| crystal | space group | case | method | distance from Fe to its nearest atom (at the core, charge 0) [Å] | Löwdin charge of Fe (at the core, charge 0) [e] | Hirshfeld moment of Fe (at the core, charge 0) [μB] | distance of its best site from the core's centre (charge 0) [Å] | excess Voronoi volume of its best site in the clean core (charge 0) [%] |
|---|---|---|---|---|---|---|---|---|
| Si | Fd-3m | Si-site Fe impurity at the 90-degree Shockley partial dislocation, Burgers vector 1/6⟨112⟩, line along ⟨110⟩, glide plane (111), core structure: glide set, with the single-period reconstruction, one defect per 15.4 Å of line | DFT (r2SCAN) | 2.33 | 0.67 | 2.22 | 1.0 | -1.2 |